formula & symmetry & case & functional & remark & result \\
\hline
AlCuGeS$_4$ & No. 82 & sulfur vacancy defect ($\mathrm{Vac_{S}}$) & DD-RSH-CAM & - & (0/+2) transition level above the valence band 1.01 eV; (0/+2) transition level below the conduction band 2.67 eV \\
ordered MgBr$_{0.5}$Cl$_{1.5}$ & No. 166 & interstitial bromine ($\mathrm{Br_{i}}$) & r²SCAN+rVV10 with HSE06 band edges & - & (0/+1) donor level above the valence band 2.46 eV; (0/+1) donor level below the conduction band 4.06 eV; (−1/0) acceptor level above the valence band 2.96 eV; (−1/0) acceptor level below the conduction band 3.56 eV \\
ordered Ca$_3$BiAs$_{0.5}$P$_{0.5}$ & No. 14 & oxygen at the phosphorus position ($\mathrm{O_{P}}$) & r²SCAN+rVV10 with HSE06 band edges & - & (0/+1) donor level above the valence band 1.36 eV; (0/+1) donor level below the conduction band 0.01 eV \\
Ag2GaBS4 & I-4 & S on B's site & HSE06 hybrid DFT & further charges may be stable & (0/+1) donor level above the valence band 0.50 eV; (0/+1) donor level below the conduction band 2.32 eV; (−1/0) acceptor level above the valence band 1.03 eV; (−1/0) acceptor level below the conduction band 1.79 eV; (−3/−1) transition level above the valence band 2.06 eV; (−3/−1) transition level below the conduction band 0.76 eV \\
Li3TlTiS4 & P-43m & Al on Ti's site & HSE06 hybrid DFT & - & (−1/+1) transition level above the valence band 1.09 eV; (−1/+1) transition level below the conduction band 2.52 eV \\
Au$_2$SrO$_4$ & No. 88 & chlorine at the oxygen position ($\mathrm{Cl_{O}}$) & r²SCAN with HSE06 band edges & - & (0/+1) donor level above the valence band 2.36 eV; (0/+1) donor level below the conduction band 0.89 eV; (−1/0) acceptor level above the valence band 2.72 eV; (−1/0) acceptor level below the conduction band 0.54 eV \\
GaAl3Sb4 & P-43m & Ga vacancy & HSE06 hybrid DFT & further charges may be stable & (−3/−2) triple acceptor level above the valence band 0.84 eV; (−3/−2) triple acceptor level below the conduction band 0.29 eV \\
BaHfSi3O9 & P-6c2 & K on Ba's site & DD-RSH-CAM & further charges may be stable & (−1/0) acceptor level above the valence band 2.31 eV; (−1/0) acceptor level below the conduction band 6.53 eV \\
LuSeO$_3$F & No. 11 & chlorine at the oxygen position ($\mathrm{Cl_{O}}$), Wyck. 2e, frac. coords [0.08, 0.25, 0.47] & r²SCAN with HSE06 band edges & - & (0/+1) donor level above the valence band 2.23 eV; (0/+1) donor level below the conduction band 3.18 eV; (−1/0) acceptor level above the valence band 3.21 eV; (−1/0) acceptor level below the conduction band 2.20 eV \\
Zn$_7$P$_{10}$ & No. 43 & silicon at the phosphorus position ($\mathrm{Si_{P}}$), Wyckoff position 16b at (0.05, 0.37, 0.6) & DD-RSH-CAM & - & (0/+1) donor level above the valence band 0.38 eV; (0/+1) donor level below the conduction band 1.69 eV; (−1/0) acceptor level above the valence band 0.47 eV; (−1/0) acceptor level below the conduction band 1.60 eV \\
ordered In$_{0.5}$Al$_{0.5}$N & No. 33 & tin at the indium position ($\mathrm{Sn_{In}}$) & r²SCAN with HSE06 band edges & - & (0/+1) donor level above the valence band 2.75 eV; (0/+1) donor level below the conduction band 0.03 eV \\
Mo$_2$InBi$_3$O$_{12}$ & No. 15 & tin at the bismuth position ($\mathrm{Sn_{Bi}}$), Wyck. 4e, frac. coords [0, 0.16, 0.25] & r²SCAN with HSE06 band edges & - & (0/+1) donor level above the valence band 1.88 eV; (0/+1) donor level below the conduction band 2.08 eV; (−1/0) acceptor level above the valence band 1.94 eV; (−1/0) acceptor level below the conduction band 2.02 eV \\
BeHg$_2$Te$_3$ & No. 36 & mercury vacancy defect ($\mathrm{Vac_{Hg}}$) & r²SCAN+rVV10 with HSE06 band edges & - & (−1/0) acceptor level above the valence band 0.02 eV; (−1/0) acceptor level below the conduction band 1.20 eV; (−2/−1) double acceptor level above the valence band 0.08 eV; (−2/−1) double acceptor level below the conduction band 1.14 eV \\
In$_2$MoO$_{10}$Te$_2$ & No. 14 & niobium at the molybdenum position ($\mathrm{Nb_{Mo}}$) & HSE06 hybrid DFT & - & (−1/+1) transition level above the valence band 1.55 eV; (−1/+1) transition level below the conduction band 2.37 eV \\
wurtzite-derived beryllium silicon nitride & - & lithium at the beryllium position ($\mathrm{Li_{Be}}$) & DD-RSH-CAM & further charges may be stable & (−1/0) acceptor level above the valence band 1.48 eV; (−1/0) acceptor level below the conduction band 6.02 eV \\
Ga$_2$SiS & No. 122 & interstitial silicon ($\mathrm{Si_{i}}$) & r²SCAN with HSE06 band edges & - & (−2/−1) double acceptor level above the valence band 1.43 eV; (−2/−1) double acceptor level below the conduction band 0.69 eV \\